DFT results

1. BiMn3(BO3)4 [C2, no. 5]: r²SCAN+U 300 K effective density of valence-band states N_V 2.4e+20 cm^-3, energy offset ΔE to the next same-spin valence band 0.23 eV, energy distance to the opposite-spin VBM 0.08 eV
2. Rb2AgPu3O12 [R-3m]: r²SCAN 300 K effective density of valence-band states N_V 1.5e+21 cm^-3, energy offset ΔE to the next same-spin valence band 0.00 eV, energy distance to the opposite-spin VBM 0.00 eV
3. AgVP2O7 [P21/c, no. 14]: r²SCAN+U 300 K effective density of valence-band states N_V 3.8e+20 cm^-3, energy offset ΔE to the next same-spin valence band 0.00 eV, energy distance to the opposite-spin VBM 0.98 eV
4. CaLa2RhO6 [P21/c]: r²SCAN 300 K effective density of valence-band states N_V 5.5e+19 cm^-3, energy offset ΔE to the next same-spin valence band 0.08 eV, energy distance to the opposite-spin VBM 0.23 eV
5. Co2Fe3Cr(PO4)6 [R3, no. 146]: r²SCAN+U 300 K effective density of valence-band states N_V 3.2e+20 cm^-3, energy offset ΔE to the next same-spin valence band 0.01 eV, energy distance to the opposite-spin VBM 0.16 eV
6. InCrAsO6 [P42nm]: r²SCAN+U 300 K effective density of valence-band states N_V 1.1e+20 cm^-3, energy offset ΔE to the next same-spin valence band 0.00 eV, energy distance to the opposite-spin VBM 0.17 eV
7. K2PuO4(O2) [C2/m, no. 12]: r²SCAN 300 K effective density of valence-band states N_V 2.5e+20 cm^-3, energy offset ΔE to the next same-spin valence band 0.50 eV, energy distance to the opposite-spin VBM 0.20 eV
8. C4H10Cl4MoO2 [Cc, no. 9]: r²SCAN+rVV10 300 K effective density of valence-band states N_V 1e+21 cm^-3, energy offset ΔE to the next same-spin valence band 0.00 eV, energy distance to the opposite-spin VBM 1.85 eV
9. K2SrNpF8 [Pmmm, no. 47]: r²SCAN 300 K effective density of valence-band states N_V 1.1e+21 cm^-3, energy offset ΔE to the next same-spin valence band 0.02 eV, energy distance to the opposite-spin VBM 1.77 eV
10. Cs2Hg2UBr6 [C2/m]: r²SCAN+rVV10 300 K effective density of valence-band states N_V 7.4e+20 cm^-3, energy offset ΔE to the next same-spin valence band 0.00 eV, energy distance to the opposite-spin VBM 0.57 eV
11. CuMg2Co3O8 [R3m, no. 160]: r²SCAN+U 300 K effective density of valence-band states N_V 3e+20 cm^-3, energy offset ΔE to the next same-spin valence band 0.24 eV, energy distance to the opposite-spin VBM 0.27 eV
12. EuGa3(BO3)4 [C2, no. 5]: r²SCAN 300 K effective density of valence-band states N_V 7e+19 cm^-3, energy offset ΔE to the next same-spin valence band 0.20 eV, energy distance to the opposite-spin VBM 0.13 eV
13. YBi2MnO6 [P1, no. 1]: r²SCAN+U 300 K effective density of valence-band states N_V 6.9e+19 cm^-3, energy offset ΔE to the next same-spin valence band 0.27 eV, energy distance to the opposite-spin VBM 0.50 eV
14. Rb2LaPuTe4 [P2/m, no. 10]: r²SCAN+rVV10 300 K effective density of valence-band states N_V 8.7e+18 cm^-3, energy offset ΔE to the next same-spin valence band 0.29 eV, energy distance to the opposite-spin VBM 0.66 eV
15. K3Yb(PO4)2 [C2/m, no. 12]: r²SCAN 300 K effective density of valence-band states N_V 1.6e+20 cm^-3, energy offset ΔE to the next same-spin valence band 0.07 eV, energy distance to the opposite-spin VBM 0.23 eV
16. MnSnVF6 [P-31c, no. 163]: r²SCAN+U 300 K effective density of valence-band states N_V 1.3e+21 cm^-3, energy offset ΔE to the next same-spin valence band 0.00 eV, energy distance to the opposite-spin VBM 1.60 eV